Calculated properties

surface reaction Al(C2H5)3Cl* + TiCl3* → Al(C2H5)2Cl* + Ti(C2H5)Cl3* on the Al-terminated γ-TiAl(110) surface
functional: rev-vdW-DF2
remark: the barrier may be too low, as DFT didn't follow the whole path
transition-state Al–C bond length for the bond being broken: 2.18 angstrom
C-Ti bond length in the transition state (forming bond): 3.51 angstrom
magnitude of the imaginary frequency at the transition state in the rigid-slab approximation: 252 1/cm
Bader charge on the adsorbate in the transition state (net): -1.92 e
ZPE correction to the forward barrier: -0.01 eV

the reaction Al(CH2CHCH2)(C2H5)2* → Al(C2H5)2* + CH2CHCH2* on Al/Ni-terminated NiAl(110)
functional: rev-vdW-DF2
transition-state Al–C bond length for the bond being broken: 3.39 angstrom
magnitude of the imaginary frequency at the transition state in the rigid-slab approximation: 12 1/cm
Bader charge on the adsorbate in the transition state (net): 0.13 e
ZPE correction to the forward barrier: 0.00 eV